* amorphous SiO2 with 4.1 OH per nm², reaction O-H* + O-AlBr2* → (O)2AlBr* + HBr (later ligand exchange; following O-H* + AlBr3 → O-AlBr2* + HBr; the grafted Al is bonded to one O and one OH of the surface), 1.45 nm² cell: HSE06-D3(BJ)//r2SCAN+rVV10 (remark: r2SCAN+rVV10 missed its lab check on barriers; one patch of a glass that a learned potential made; other bonds change too) reverse barrier (from the adsorbed products) 0.40 eV, overall barrier (largest rise from any state to a later one, desorption included) 1.88 eV
* (2×1) Si(100) with F on every dimer atom, one each, etch step Cl(g) → Cl (on its neighbour Si), with none of the surface's bonds parted (the first reaction of Cl• near the Si-Si back bond of (*Si)2SiF2; once the site has reacted with 1 F2), surface area of 1.18 nm² per cell: r2SCAN+rVV10 (remark: this method missed its lab check on barriers; a barrierless path may exist; a lower path may exist; another bond may react more easily; its electronic state is in doubt; semilocal DFT tends to lower or remove radicals' barriers; the etchant has already bound at the start; the path was followed in a higher electronic state; the saddle covers only part of the step; the saddle may be that of another motion) reverse barrier 0.17 eV